{"formula": "RbSc3O5 (rubidium scandium oxide)", "sg": "Pnma", "xc": "r2SCAN meta-GGA", "nearest neighbours (Sc–O) [Å]": 2.01, "nearest neighbours (Rb–O) [Å]": 2.88}
{"formula": "KRuRhAs2 (potassium ruthenium rhodium arsenide)", "sg": "I-4m2", "xc": "r2SCAN meta-GGA", "absorption of a small sphere in water (400 to 700 nm) [μm²/μm³]": 15, "absorption of a small sphere in water (700 to 1350 nm) [μm²/μm³]": 3.5}